First-principles data

## Zn2In3Ga4 (P-1)
r2SCAN results
real permittivity ε′ at 633 nm: -27
imaginary part of the dielectric constant at a wavelength of 633 nm: 38

## cubic Ti2RhGa (F-43m, no. 216)
r2SCAN results
real permittivity ε′ at 633 nm: 16
imaginary part of the dielectric constant at a wavelength of 633 nm: 30